Computed values

## LiCuCl2 [C2/m]
r2SCAN+rVV10 results
ρ: 3.16 g/cm^3
E_hull (compound itself excluded from the hull): 76 meV per atom
cohesive energy: 3.40 eV per atom

## LiVO2F2 [P2/c]
r2SCAN+U results
gravimetric capacity from lithium released in the initial oxidation step: 105 mAh/g
Q_red (first step, Li uptake): 63 mAh/g

## TlCaBr3 [Cmcm]
HSE06 results
calculated band gap: 4.5 eV

## Fe4O5Cl2 [Immm]
r2SCAN+U+rVV10 results
formation energy per atom: -1.5 eV per atom

## Cr2V3Se6 [R-3]
HSE06 results
calculated band gap: 1.3 eV

## Ca2LuRuO6 [Pna21]
r2SCAN results
formation energy per atom: -2.7 eV per atom

## Na2RaCdSb2 [Pmc21]
PBEsol results
ρ: 5.51 g/cm^3
Fermi-level density of states: 0.00 per eV per atom

## chromium(II) fluoride [P42/mmc]
r2SCAN+U results
net magnetization: 0.0 Bohr magnetons per atom

## HfCu2Zn [Fm-3m]
r2SCAN results
bulk modulus: 145 GPa

## magnesium molybdate [F-43m]
r2SCAN results
net magnetization: 0.0 Bohr magnetons per atom

## KSiF5·H2O [Cmme]
HSE06 results
calculated minimum direct band gap: 9.22 eV

## CaPtAl [Pnma]
PBE results
net magnetization: 0.0 Bohr magnetons per atom

## IrPb [P63/mmc]
PBE results
bulk modulus: 126 GPa

## BaAl2Se2S2 [Fddd]
HSE06 results
calculated band gap: 4.2 eV

## SrBeNBr [Cmce]
r2SCAN results
formation energy per atom: -1.7 eV per atom

## Li11BiO8 [Cm], no spin
r2SCAN results
formation energy per atom: -1.8 eV per atom

## CsKSi2 [C2/c]
r2SCAN results
formation energy per atom: -0.1 eV per atom

## Ta3Rh2IrSn3 [Imm2], temperature: 300, doping: 20
scattering in proportion to the density of states in r2SCAN with spin-orbit coupling results
thermopower at room temperature for electron doping of 10²⁰ cm⁻³ in the DOS scattering model: -57 μV/K
S (p = 10²⁰ cm⁻³, T = 300 K, τ⁻¹ ∝ DOS): 267 μV/K

## SrHgCl4 [I41/a]
HSE06 results
calculated band gap: 4.2 eV

## GaTeBr [Pnnm]
DD-r2SCANH with spin-orbit coupling results
DD-r²SCANH Eg(min. direct) − Eg(fundamental): 0.00 eV

## CaEuBe2O4 [I-4]
r2SCAN results
average volume per atom: 11 Å³ per atom

## pyrite-type nickel diphosphide
r2SCAN results
shear modulus G: 120.7 GPa
modulus of elasticity in tension: 288 GPa

## Be2(BF4)F3 [C2]
evGW0 results
calculated band gap: 14.5 eV

## AcIr2P2 [P4/nmm]
r2SCAN results
net magnetization: 0.0 Bohr magnetons per atom

## YNiGa4 [Cmcm]
r2SCAN results
shear modulus G: 53 GPa
modulus of elasticity in tension: 135 GPa

## LaCo4Ni5Zn4 [I4/mcm]
r2SCAN results
formation energy per atom: -0.1 eV per atom

## NaBaSb [P-62m]
BEEF-vdW results
average volume per atom: 36 Å³ per atom

## W2IrB2 [Immm]
r2SCAN results
average volume per atom: 11 Å³ per atom

## Rb2SF6 [P-3m1]
r2SCAN results
net magnetization: 0.0 Bohr magnetons per atom

## FeB-type HfB [Pnma]
PBE results
net magnetization: 0.0 Bohr magnetons per atom

## BaSnS2 [P21/c]
HSE06 results
calculated minimum direct band gap: 1.90 eV
measured: band gap 2.4 eV (monoclinic)

## Cs2KCoF6 [P-1]
r2SCAN+U results
formation energy per atom: -2.7 eV per atom